- CuSnPTe in R3m: PET-MAD-S 1.6 (machine-learned potential) minimum optical phonon frequency ω$_{min}$ at the Γ point (imaginary modes negative) 41.27 1/cm
- rhombohedral TaBi$_{2}$NaO$_{6}$ in R3, rhombohedral: SevenNet-l3i5 (machine-learned potential) minimum optical phonon frequency ω$_{min}$ at the Γ point (imaginary modes negative) 79.76 1/cm
- rhombohedral ZnNaCl$_{3}$ in R$\bar{3}$, rhombohedral, lattice parameters set to NaMnCl$_{3}$ values: PBEsol minimum optical phonon frequency ω$_{min}$ at the Γ point (imaginary modes negative) 67.79 1/cm
- tetragonal GaInRbCsO$_{4}$ in I$\bar{4}$, tetragonal: PBEsol minimum optical phonon frequency ω$_{min}$ at the Γ point (imaginary modes negative) 65.69 1/cm, direction-averaged optical dielectric constant 3.668, directionally averaged long-wavelength refractive index 1.915, birefringence (n$_{e}$ − n$_{o}$) -0.033
- monoclinic Li$_{3}$K$_{2}$I$_{5}$ in C2/m, monoclinic: LDA minimum optical phonon frequency ω$_{min}$ at the Γ point (imaginary modes negative) 38.91 1/cm
- ZrTa2C in Cmmm, +2% biaxial strain in the (001) plane, other dimensions held: PET-OMat-S (machine-learned potential) minimum optical phonon frequency ω$_{min}$ at the Γ point (imaginary modes negative) 119.4 1/cm
- orthorhombic Ga$_{2}$Al$_{2}$P$_{2}$AsSb in Pmm2, orthorhombic: PET-OMAD-S (machine-learned potential) minimum optical phonon frequency ω$_{min}$ at the Γ point (imaginary modes negative) 66.63 1/cm
- cubic IrTaSi in F$\bar{4}$3m, cubic: PET-OMat-S (machine-learned potential) minimum optical phonon frequency ω$_{min}$ at the Γ point (imaginary modes negative) 193.6 1/cm, directionally averaged lattice thermal conductivity κ$_{L}$ at 300 K 35.24 W/(m K), lattice thermal conductivity (κ$_{xx}$ + κ$_{yy}$ + κ$_{zz}$)/3 at 300 K with one isotope per element 35.73 W/(m K)
- rhombohedral Cd$_{5}$Se$_{3}$Te$_{2}$ in R3m, rhombohedral, under uniaxial strain of -0.75% in the [0001] direction: HSE06 minimum optical phonon frequency ω$_{min}$ at the Γ point (imaginary modes negative) 22.50 1/cm
- tetragonal HgK$_{2}$F$_{5}$ in P4/mmm, tetragonal: r2SCAN minimum optical phonon frequency ω$_{min}$ at the Γ point (imaginary modes negative) -57.37 1/cm
- trigonal As$_{2}$Se$_{3}$ (arsenic selenide) in P$\bar{3}$m1, trigonal, biaxially strained by +1.6% in the (0001) plane: r2SCAN+D3(BJ) minimum optical phonon frequency ω$_{min}$ at the Γ point (imaginary modes negative) -29.54 1/cm
- orthorhombic Sn$_{3}$SiO$_{8}$ in Immm, orthorhombic: r2SCAN minimum optical phonon frequency ω$_{min}$ at the Γ point (imaginary modes negative) 107.2 1/cm, directionally averaged lattice thermal conductivity κ$_{L}$ at 300 K 18.11 W/(m K), lattice thermal conductivity (κ$_{xx}$ + κ$_{yy}$ + κ$_{zz}$)/3 at 300 K with one isotope per element 18.64 W/(m K)
- rhombohedral Zn$_{2}$HgCdS$_{4}$ in R3m, rhombohedral, under uniaxial strain of -1.5% in the [11$\bar{2}$0] direction: MACE-MPA-0 (machine-learned potential) minimum optical phonon frequency ω$_{min}$ at the Γ point (imaginary modes negative) 26.94 1/cm
- cubic Pd$_{2}$LiH in Fd$\bar{3}$m, cubic: optB88-vdW minimum optical phonon frequency ω$_{min}$ at the Γ point (imaginary modes negative) -82.50 1/cm
- rhombohedral SnMg$_{4}$Se$_{2}$Te$_{3}$ in R3m, rhombohedral: PET-OMAD-S (machine-learned potential) minimum optical phonon frequency ω$_{min}$ at the Γ point (imaginary modes negative) 46.38 1/cm
- orthorhombic Mo$_{3}$TaTi$_{2}$ in Cmmm, orthorhombic, uniaxially strained by +2% along [100], zero transverse strain: PET-OMAD-S (machine-learned potential) minimum optical phonon frequency ω$_{min}$ at the Γ point (imaginary modes negative) 114.4 1/cm